Computed values

the gas-phase reaction Mo(NtBu)2(StBu)2 + NH3 → Mo(NtBu)2(NH2)(StBu) + tBuSH
functional: PBE0-D3(BJ)
remark: not checked against measurements; the barrier from the reactants' complex may be much higher
ΔH‡ (298 K), one step, relative to separated reactants: 85.1 kJ/mol
ΔS_act at 298 K, 1 bar (one step, reactants at infinite separation): -152 J/(mol K)

β-silicon nitride (space group P6_3/m), Si vacancy complexed with an O interstitial, charge +3, spin 1/2, about C1 symmetry, nucleus: N with 1 N at 1.35 Å and 2 Si at 1.79 to 1.89 Å, 1.35 Å from the atom with the most spin
functional: r2SCAN on HSE06 geometries
remark: in a test radical the isotropic part was over 25% off the all-electron value
isotropic ¹⁴N hfcc: 12.7 MHz
dipolar hyperfine coupling T of ¹⁴N (A∥ = A_iso + 2T): 13.3 MHz